Calculated properties

| crystal | space group | case | functional | remark | result |
|---|---|---|---|---|---|
| InAl2P3 | P3m1 | Ge(Al) (site 4 of 4), substitution level 1/16 | DFT-PBEsol | doubtful: the moment doesn't fit the electron count, so bands are partly filled on this k-mesh | total spin magnetic moment of the cell 0.556 μ_B; largest atomic spin magnetic moment 0.077 μ_B |
| rock salt gallium nitride | Fm-3m | Ca(Ga), substitution level 1/16 | r2SCAN+D3(BJ)-ATM | doubtful | total spin magnetic moment of the cell 0.438 μ_B; largest atomic spin magnetic moment 0.032 μ_B |
| NiCu5Al4 | P3m1 | Sn(Al) (site 1 of 4), 8.33% Sn-doped | HSE12s | doubtful | total spin magnetic moment of the cell 3.996 μ_B |
| monoclinic Ba2CoSi2O7 | - | N(O) (site 2 of 4), substitution level 1/28 | DFT-PBEsol | - | total spin magnetic moment of the cell 13 μ_B; largest atomic spin magnetic moment 2.532 μ_B |
| In7P3As4 | R3m | neutral V(In) (site 2 of 7), 42-atom supercell | DFT-PBEsol | doubtful: the moment doesn't fit the electron count, so bands are partly filled on this k-mesh | total spin magnetic moment of the cell 0.667 μ_B; largest atomic spin magnetic moment 0.108 μ_B |
| LiNbO3-type zinc metagermanate | R3c | Re(Ge), substitution level 1/8 | DFT (LDA) | - | total spin magnetic moment of the cell 2.926 μ_B |
| Fe2W | P63/mmc | Hf(W), 8.33% Hf-doped | DFT-PBEsol | doubtful | total spin magnetic moment of the cell 12.97 μ_B; largest atomic spin magnetic moment 1.069 μ_B |
| Ac2SiBr2 | - | neutral V(Ac) in a sheet, 35-atom supercell | DFT-PBEsol | doubtful | total spin magnetic moment of the cell 1 μ_B |
| ZrSnPtS6 | P3m1 | Ta(Zr), substitution level 1/4 | EV93 | doubtful | total spin magnetic moment of the cell 0.131 μ_B; largest atomic spin magnetic moment 0.043 μ_B |
| rhombohedral double perovskite Ba2BiTaO6 | - | Pd(Bi), substitution level 1/4 | optB88-vdW | doubtful | total spin magnetic moment of the cell 0.400 μ_B; largest atomic spin magnetic moment 0.263 μ_B |
| Na2H2Ni3P2O10 | P-1 | S(O) (site 3 of 4), substitution level 1/20 | DFT-PBEsol | doubtful: it relaxed to a cell whose proportions differ from the given one's by over 8% | total spin magnetic moment of the cell 12 μ_B; largest atomic spin magnetic moment 1.593 μ_B |
| gallium selenide (GaSe) | P-6m2 | Mg(Ga) (site 1 of 2), substitution level 1/16 | r2SCAN+D3(BJ) | doubtful | total spin magnetic moment of the cell 0.223 μ_B; largest atomic spin magnetic moment 0.043 μ_B |
| CsBeBr3 | R3m | Se substituting for Br, 1 in 27 | DFT-PBEsol | - | total spin magnetic moment of the cell 1 μ_B; largest atomic spin magnetic moment 0.375 μ_B |
| ordered Cs0.5Rb1.5ZnSn | Pm | Ga(Zn), substitution level 1/8 | r2SCAN+D3(BJ)-ATM | - | total spin magnetic moment of the cell 1 μ_B; largest atomic spin magnetic moment 0.122 μ_B |
| MnSb2S4 | P-1 | Se substituting for S (site 4 of 4), 1 in 16 | DFT (LDA) | not the ground state | total spin magnetic moment of the cell 20 μ_B; largest atomic spin magnetic moment 4.084 μ_B |
| IrAsTe | Pmn21 | neutral Ir-on-Te antisite, 24-atom cell | MGGAC | - | total spin magnetic moment of the cell 1 μ_B; largest atomic spin magnetic moment 0.561 μ_B |
| MgY2O4 | Imma | neutral Mg(Y) (6-fold site), 28-atom supercell | BEEF-vdW | - | total spin magnetic moment of the cell 0.976 μ_B; largest atomic spin magnetic moment 0.082 μ_B |
| SrAcFeO4 | I4mm | Sn substituting for Fe, 1 in 5 | hybrid DFT (HSE06) | - | total spin magnetic moment of the cell 19 μ_B; largest atomic spin magnetic moment 3.984 μ_B |
| TiMnIrGe | F-43m | neutral Ge(Ir), 32-atom supercell | TM | - | total spin magnetic moment of the cell 1 μ_B; largest atomic spin magnetic moment 0.198 μ_B |
| scheelite-type BaWO4 | I41/a | Ge substituting for W, 25% Ge | DFT-PBEsol | - | total spin magnetic moment of the cell 2 μ_B; largest atomic spin magnetic moment 0.423 μ_B |
| Sr2HfTe4 | Pbam | neutral V(Te) (5-fold site), 28-atom supercell | vdW-DF2 | doubtful: the moment doesn't fit the electron count, so bands are partly filled on this k-mesh | total spin magnetic moment of the cell 0.847 μ_B; largest atomic spin magnetic moment 0.052 μ_B |
| zinc selenide (ZnSe) | - | Nb(Zn), substitution level 1/16 | DFT (LDA) | - | total spin magnetic moment of the cell 2.926 μ_B; largest atomic spin magnetic moment 2.167 μ_B |
| CsScS2 | R-3m | Ti substituting for Sc, 1 in 7 | DFT-PBEsol | - | total spin magnetic moment of the cell 0.944 μ_B; largest atomic spin magnetic moment 0.562 μ_B |
| SrBi2O4 | C2/m | Zr(Bi) (site 2 of 2), substitution level 1/8 | r2SCAN+D3(BJ) | - | total spin magnetic moment of the cell 1 μ_B |